First-principles data

formula & symmetry & method & remark & net magnetization [Bohr magnetons per atom] \\
\hline
Ni2BeGe & Fm-3m & r2SCAN meta-GGA & - & 0.0 \\
ordered Ta$_{1.5}$Nb$_{3.5}$Pd$_8$ & Pmmm, orthorhombic & r2SCAN meta-GGA & - & 0.0 \\
CGa$_2$PdTa$_3$ & Fd$\bar{3}$m, cubic & r2SCAN meta-GGA & - & 0.0 \\
AcNbO$_4$ & Cc, monoclinic & HSE06 hybrid DFT & - & 0.0 \\
LiNi$_2$Pr$_2$ & Cmmm, orthorhombic & r2SCAN meta-GGA & 4f moments left out; the magnetic order is undecided & 0.1 \\
Te$_4$Zn$_3$ & C2/c, monoclinic & r2SCAN+rVV10 & - & 0.0 \\
GeSiTa & P4/nmm, tetragonal & r2SCAN meta-GGA & - & 0.0 \\
Ir$_6$PtS$_6$Sb$_6$Te$_4$ & P1, triclinic & r2SCAN+rVV10 & - & 0.0 \\
InIr(BO3)2 & R-3 & r2SCAN meta-GGA & - & 0.0 \\
NaZn2AlTe4 & I-4 & r2SCAN meta-GGA & - & 0.0 \\
Ni2Pd5 & I4/mmm & r2SCAN meta-GGA & - & 0.5 \\
InAlCl4 & Pnma & r2SCAN meta-GGA & - & 0.0 \\
Hf$_8$N$_9$ & Immm, orthorhombic & r2SCAN meta-GGA & - & 0.0 \\
Na3Be2ZnP3 & Cmcm & r2SCAN meta-GGA & - & 0.0 \\
GePdS & Pca2$_1$, orthorhombic & r2SCAN meta-GGA & - & 0.0 \\
FPb$_{26}$RbSe$_{26}$ & Fm$\bar{3}$m, cubic & r2SCAN meta-GGA & - & 0.0 \\
CaNaO$_6$ScW & P2$_1$, monoclinic & r2SCAN+U & - & 0.0 \\
I$_{12}$Mg$_3$Sb$_2$Sn$_3$ & P3m1, trigonal & r2SCAN+rVV10 & - & 0.0 \\
BaV10O17 & C2/c & r2SCAN+U & the magnetic order is undecided & 0.4 \\
Ni$_6$O$_8$Pt & Fm$\bar{3}$m, cubic & r2SCAN+U & - & 0.0 \\
TiTcO4 & P-421m & r2SCAN meta-GGA & - & 0.0 \\
C$_3$Ca$_2$ & I$\bar{4}$3d, cubic & r2SCAN meta-GGA & - & 0.0 \\
MoO$_{14}$Ta$_2$Ti$_2$Zr & P2$_1$/m, monoclinic & r2SCAN+rVV10 & - & 0.0 \\
CaSnTe2 & R-3m & r2SCAN meta-GGA & - & 0.0 \\